* HfTaVC3 in C2/c: revTPSS density of states within about 0.4 eV of the Fermi level 0.411 states/eV per atom
* HfNbN2 in #74, external pressure of 2.5 GPa: PBEsol density of states within about 0.4 eV of the Fermi level 0.363 states/eV per atom
* Ti3Mo3Co7 in #160, biaxial ε_∥ = +0.75%, (11-20) plane: r²SCAN density of states within about 0.4 eV of the Fermi level 1.297 states/eV per atom, energy relative to the unstrained cell 1.927 meV/atom, mean in-plane stress, positive in tension 3.201 GPa
* Co3Ni4Ge4 in #156, biaxial ε_∥ = +1%, (11-20) plane: r²SCAN density of states within about 0.4 eV of the Fermi level 0.820 states/eV per atom
* MoReS4 in P-3m1, at 4 GPa: r²SCAN+rVV10 density of states within about 0.4 eV of the Fermi level 0.408 states/eV per atom
* ZrNbMoN3 in #11, -1% [001] uniaxial strain: PBE density of states within about 0.4 eV of the Fermi level 0.204 states/eV per atom
* TaNbC2 in P-6m2, P-6m2 order with 62% unlike pairs: PBE density of states within about 0.4 eV of the Fermi level 0.761 states/eV per atom, energy relative to the P-6m2 order with 25% unlike pairs -0.399 meV/atom
* HfVO4 in #26: LDA density of states within about 0.4 eV of the Fermi level 0.298 states/eV per atom, spin polarisation near the Fermi level 46.37 %, largest spin moment on one atom 0.797 μB
* Mo3SnSe8 in #25, lattice fixed to that of Mo3SnS8: rev-vdW-DF2 density of states within about 0.4 eV of the Fermi level 0.299 states/eV per atom
* Co3ZnN in Pm-3m, spins alternating (111) planes: RPBE density of states within about 0.4 eV of the Fermi level 1.100 states/eV per atom, largest spin moment on one atom 0.504 μB
* ordered Si3.5Ge1.5C2 in #8: r²SCAN density of states within about 0.4 eV of the Fermi level 0.107 states/eV per atom
* Mo3TaS8 in #187: PBE+D3(BJ) density of states within about 0.4 eV of the Fermi level 0.173 states/eV per atom